DFT results

Al at the Σ3 (112)[1-10] symmetric tilt grain boundary in bcc W, one solute atom per 0.74 nm² / RPBE (remark: the same calculation in r2SCAN missed its lab check) / minimum segregation energy over all sites, relative to a substitutional site in bulk W (negative if bound): -0.14 eV